α-cristobalite SiO2(101) with 4.9 single silanols per nm², band of the antisymmetric Si-O stretch of O bonded to C and Si (mixed with the skeletal bend at Si bonded to C and three O; one mode per cell) at the reacting site after the step O-H* + Si(nPr)(OMe)3 → O-Si(nPr)(OMe)2* + MeOH, 1.6 nm² cell by rev-vdW-DF2 (remark: not checked against measurements; the product may have lower forms) => IR band intensity per simulation cell (electric field along the surface normal) 0.8 km/mol
hydroxylated (-111) face of monoclinic-phase HfO2 with singly coordinated OH at 2.3 nm⁻² and bridging OH at 2.3 nm⁻², band of the bend of OH bonded to Hf and Zn (the lower in wavenumber of 2 such; one mode per cell) at the reacting site after the step O-H* + ZnEt2 → O-ZnEt* + C2H6, slab model with a cell area of 1.3 nm² by PBEsol (remark: not checked against measurements; the product may have lower forms) => IR band intensity per simulation cell (electric field along the surface normal) 18 km/mol
β-Si3N4(0001) with 6.0 NH2 and 6.0 NH per nm², band of the symmetric Si-H stretch of SiH2 bonded to I and N (one mode per cell) at the reacting site after the step N-H* + SiH2I2 → N-SiH2I* + HI, 1.5 nm² cell by PBEsol (remark: not checked against measurements; the product may have lower forms) => IR band intensity per simulation cell (electric field along the surface normal) 8.6 km/mol
p(2×2) buckled-dimer reconstruction of clean Si(100), band of the skeletal bend at N bonded to two C and Si (mixed with the motion of the slab's own bonds; skeletal bend at Si bonded to N and three Si; the lower in wavenumber of 2 such; one mode per cell) at the reacting site after the step Hf(NEtMe)4 → Hf(NEtMe)3* + NEtMe*, slab model with a cell area of 1.2 nm² by r²SCAN+rVV10 (remark: not checked against measurements; this method's intensities are noisy on Si and Ge, and weak ones by twofold or more; the product may have lower forms; less sure, as it couples to atoms that were held) => IR band intensity per simulation cell (electric field along the surface normal) 0.3 km/mol